Simulation summary

- InGaZnO₄ (amorphous, low density, 5.24 g/cm³), O vacancy holding one H (charge 0; as H on metal; the missing O was bonded to 2 Ga and 1 Zn; nearest metals Ga at 1.8 Å, Ga at 2.0 Å, Zn at 2.3 Å, In at 3.4 Å and In at 3.9 Å): r²SCAN (remark: not checked against measurements; a learned potential made the glass; it may ionize in a larger cell; this form is never the stable one in HSE06) standard deviation σ of the entire In, Ga and H hyperfine pattern in ESR 160.1 mT, second-moment width √M2 of the full In, Ga and H ESR hyperfine envelope omitting the nucleus with the largest share of M2 22.5 mT, normalized participation ratio of the spin density (~170-atom cell) 0.025